[rev-vdW-DF2] TiMo3S2Se4Te2 (#156): density of states within about 0.4 eV of the Fermi level = 0.327 states/eV per atom, spin polarisation near the Fermi level = 2.90 %, largest spin moment on one atom = 0.176 μB
[HSE06] LaMnPtGe2 (#119), -1% biaxial strain in the (001) plane: density of states within about 0.4 eV of the Fermi level = 0.251 states/eV per atom, largest spin moment on one atom = 4.147 μB